Simulation summary

Dimethylbis(methylcyclopentadienyl)hafnium adsorbed on a full inhibitor layer of (dimethylamino)trimethylsilane (bound by SiMe3(NMe2) + H* → SiC3H9* + C2H7N; 2.8 per nm²) on amorphous SiO2 surface bearing 4.1 OH groups per nm² (supercell area 1.45 nm², p_gas = 10 Pa) was studied in transition-state theory on r2SCAN+rVV10 (remark: not checked against measurements; one patch of a glass that a learned potential made; the slab has a lower form; with estimated vibrations), where its log₁₀ of the equilibrium fractional surface coverage of the undissociated molecule at 250 °C, reactions excluded equals -9.3.